Computed values

When CaInAs (P-62m) is calculated with PET-OMAD-S (machine-learned potential), the volume is 24.5 Å³/atom. We ran DFT (r2SCAN) on the Li-Rh-Al compound Li₂RhAl (#216) (+3.6% uniaxial strain along [110]) and found that its density is 4.436 g/cm³, its mean distance to the nearest neighbour is 2.560 Å, its shortest distance from Li to its first shell of neighbours is 2.558 Å, its longest distance from Li to its first shell of neighbours is 2.635 Å and its mean transverse strain is -0.819 %. When a sheet of HAlO2 (-1.2% uniaxial strain in its plane, at right angles to a shortest lattice vector) is calculated with r2SCAN+D4, the electron affinity is 0.97 eV. We ran GLLB-SC on Zn₂SSe (#115) (-1.5% biaxial strain in the (110) plane) and found that its hole mass (harmonic mean over directions) is 0.409 m_e.